[DFT (PBE)] NbSi2C3 (P3m1), neutral Si vacancy (site 2 of 2), 24-atom cell: density of states within about 0.4 eV of the Fermi energy = 0.265 states/eV per atom
[DFT (PBE)] B2 CoGa (Pm-3m), Ru substituting for Ga, 1 in 16: density of states within about 0.4 eV of the Fermi energy = 0.667 states/eV per atom, DOS spin polarization near EF = 8.50 %, total spin magnetic moment of the cell = 8.3 μB, maximum site-projected spin moment = 1.546 μB
[DFT (r2SCAN)] TiSSe, Br replacing Se in a sheet, 25% Br-doped: density of states within about 0.4 eV of the Fermi energy = 0.400 states/eV per atom
[DFT (PBEsol)] PdAu (R3̄m), Pt replacing Au, -0.5% biaxial strain in the (0001) plane (cubic {111}), 1 in 16 substituted (remark: doubtful): density of states within about 0.4 eV of the Fermi energy = 0.732 states/eV per atom
[DFT (PBEsol)] NiCr2O4 (I41/amd), Sb substituting for Ni, 1 in 4: density of states within about 0.4 eV of the Fermi energy = 0.431 states/eV per atom, DOS spin polarization near EF = 96.43 %, total spin magnetic moment of the cell = 19 μB, maximum site-projected spin moment = 2.772 μB
[AM05] Cu₃Sn₂Bi (P3̄m1), As replacing Sn (site 1 of 2), 25% As-doped: density of states within about 0.4 eV of the Fermi energy = 0.398 states/eV per atom
[r²SCAN+rVV10] Co₃Ni₄Cu₃ (P3m1): density of states within about 0.4 eV of the Fermi energy = 0.785 states/eV per atom, DOS spin polarization near EF = -59.90 %, maximum site-projected spin moment = 2.004 μB
[LAK] Si₅C₃Ge₂ (I4̄m2), N replacing C (site 1 of 2), 16.7% N-doped: density of states within about 0.4 eV of the Fermi energy = 0.121 states/eV per atom
[DFT (PBEsol)] Ag6ZnSn (Pmm2), neutral Ag-on-Sn antisite, 32-atom cell: density of states within about 0.4 eV of the Fermi energy = 0.293 states/eV per atom
[DFT (PBE)] LuAu₃Al₇ (R3̄c), Li replacing Au, 1/12 substitution: density of states within about 0.4 eV of the Fermi energy = 0.208 states/eV per atom
[LAK] SnSb2S2Te2 (R-3m), Ag substituting for Sn, 25% Ag: density of states within about 0.4 eV of the Fermi energy = 0.296 states/eV per atom
[DFT (r2SCAN)] VW2N3 (R32), neutral W-on-V antisite, 24-atom cell: density of states within about 0.4 eV of the Fermi energy = 0.488 states/eV per atom
[WC] Nb₃CN₂ (P6̄m2), neutral N-on-C antisite, periodic cell with 24 atoms: density of states within about 0.4 eV of the Fermi energy = 0.342 states/eV per atom
[revPBE] LaNi₂P₂ (I4/mmm): density of states within about 0.4 eV of the Fermi energy = 0.467 states/eV per atom
[WC] fcc Ir: density of states within about 0.4 eV of the Fermi energy = 0.991 states/eV per atom
[DFT (r2SCAN)] MoSi₃C₄ (P3m1), Al replacing Si (site 3 of 3), 1/12 substitution (remark: doubtful: the average over energy may be far from the value at the Fermi level itself, and can even change the other way): density of states within about 0.4 eV of the Fermi energy = 0.267 states/eV per atom
[DFT (PBE)] WMoN2 (Pmm2), V substituting for W, 1 in 8: density of states within about 0.4 eV of the Fermi energy = 0.545 states/eV per atom
[DFT (PBE)] hollandite KIr₄O₈ (I4/m), neutral missing O atom (site 2 of 2), periodic cell with 26 atoms: density of states within about 0.4 eV of the Fermi energy = 0.528 states/eV per atom
[DFT (LDA)] Li₄Rh₂HgSi (R3m), Ge replacing Si, 1/4 substitution: density of states within about 0.4 eV of the Fermi energy = 0.384 states/eV per atom
[DFT (r2SCAN)] ordered Ge₀.₂₅Sn₀.₇₅ (P2/m), neutral Ge-on-Sn antisite (next to 2 Ge and 2 Sn), periodic cell with 32 atoms: density of states within about 0.4 eV of the Fermi energy = 0.091 states/eV per atom
[GFN1-xTB (tight binding)] NbMoS₄ (P6̄m2), As replacing S (next to 3 Nb), 1/16 substitution: density of states within about 0.4 eV of the Fermi energy = 0.615 states/eV per atom
[DFT (PBEsol)] ZrTiNi₈As₄ (Cmmm): density of states within about 0.4 eV of the Fermi energy = 0.759 states/eV per atom, mixing enthalpy with respect to P42/mnm ZrNi₄As₂ and P42/mnm TiNi₄As₂ = -1.806 meV atom⁻¹
[DFT (PBEsol)] Ti₂WSi₃Ge₃ (C2): density of states within about 0.4 eV of the Fermi energy = 0.322 states/eV per atom, mixing enthalpy with respect to C222 Ti₂WGe₆ and C222 Ti₂WSi₆ = 23.91 meV atom⁻¹
[DFT (PBE)] Ir₂Pd (I4/mmm): density of states within about 0.4 eV of the Fermi energy = 1.232 states/eV per atom
[DFT (LDA)] V₃GeN (Cmcm), B replacing N, 1/6 substitution: density of states within about 0.4 eV of the Fermi energy = 0.771 states/eV per atom
[DFT (PBEsol)] TiIrO₄ (Cmmm), neutral missing Ti atom, periodic cell with 24 atoms: density of states within about 0.4 eV of the Fermi energy = 0.551 states/eV per atom
[DFT (PBEsol)] Sn4As3P (Pm-3m), Te substituting for P, 1 in 4: density of states within about 0.4 eV of the Fermi energy = 0.382 states/eV per atom
[DFT (PBEsol)] Ti₂C (I4₁/amd), P replacing C, 1/8 substitution: density of states within about 0.4 eV of the Fermi energy = 0.594 states/eV per atom
[optB88-vdW] cubic PdSe₂, As replacing Se, 1/16 substitution: density of states within about 0.4 eV of the Fermi energy = 0.552 states/eV per atom
[DFT (PBEsol)] Ta₃Te₂S₄, nanosheet: density of states within about 0.4 eV of the Fermi energy = 0.469 states/eV per atom
[DFT (LDA)] CoCuAl₂ (P4/mmm), neutral Al-on-Cu antisite, periodic cell with 32 atoms: density of states within about 0.4 eV of the Fermi energy = 0.436 states/eV per atom
[WC] ordered Ta₀.₂Nb₀.₈N (Amm2), Cl replacing N (site 5 of 5), 20% Cl-doped: density of states within about 0.4 eV of the Fermi energy = 0.310 states/eV per atom